We ran dielectric-dependent r2SCAN hybrid on r2SCAN geometries on C_In substitutional defect at a 30° Shockley partial with In core in cubic InP (F$\bar{4}$3m) (Burgers vector 1/6⟨112⟩, line along ⟨110⟩, glide plane (111), core structure: glide set, with its core atoms paired along the line, one defect per 16.7 Å of line) (remark: the same calculation in r2SCAN missed its lab check in Si; includes the potential of a charged line, which depends on the cell) and found that its binding energy to the dislocation (positive if they attract, charge +1) is 1.73 eV.

We ran r²SCAN on fluorine interstitial at the Si-core 90-degree Shockley partial in cubic SiC (F$\bar{4}$3m) (Burgers vector 1/6⟨112⟩, line along ⟨110⟩, glide plane (111), core structure: glide set, with the double-period reconstruction, one defect per 12.3 Å of line) (remark: this method missed its lab check in Si) and found that its binding energy to the dislocation (positive if they attract, Fermi level 0.52 eV above the valence band) is 4.25 eV and its binding energy to the dislocation (positive if they attract, Fermi level 1.72 eV above the valence band) is 2.36 eV.

We ran HSE06 on r2SCAN geometries on Li_i at the Lomer dislocation in cubic C (Fd$\bar{3}$m) (Burgers vector 1/2⟨110⟩, line along ⟨110⟩, glide plane (001), core structure: 5/7 ring, one defect per 10.1 Å of line) (remark: the same calculation in r2SCAN missed its lab check in Si; the crystal between the cell's cores is strongly sheared) and found that its binding energy to the dislocation (positive if they attract, Fermi level 0.03 eV above the valence band) is 3.31 eV and its binding energy to the dislocation (positive if they attract, Fermi level 4.49 eV above the valence band) is 6.80 eV.

When C_Sb substitutional defect at a 30° Shockley partial with Sb core in cubic GaSb (F$\bar{4}$3m) (Burgers vector 1/6⟨112⟩, line along ⟨110⟩, glide plane (111), core structure: glide set, with its core atoms paired along the line, one defect per 17.3 Å of line) is calculated with r²SCAN (remark: this method missed its lab check in Si; includes the potential of a charged line, which depends on the cell), the binding energy to the dislocation (positive if they attract, charge -1) is 0.62 eV.